Crystal; Symmetry; Case; Theory; Theoretical band gap [eV]
HgZn4SSe4; R3m, No. 160; -1% (10-10) biaxial strain; DFT-HSE06; 1.21